[r2SCAN] Na3NbO4 [C2/m]: modulus of elasticity in shear = 49.8 GPa, modulus of elasticity in tension = 122 GPa, transverse contraction ratio = 0.23, density = 3.87 g/cm^3, K = 74.8 GPa, A^U = 0.38 [experiment: density 3.84 g/cm³ (form A, monoclinic, X-ray density, Z = 8, X-ray powder diffraction)]
[r²SCAN+rVV10] ZnGdCsS3 [Cmcm, #63]: a-axis hole mass m_h,a = 0.43 mₑ, effective hole mass along the crystallographic c axis = 4.3 mₑ, effective mass of holes in the b direction = 6.5 mₑ
[r2SCAN] Au3Cu6Pt [P21/m, #11]: calculated bandgap = 0.00 eV
[HSE06] ZnTi2P3O12 [R-3c, #167]: largest sphere-integrated Ti moment magnitude = 0.36 μ_B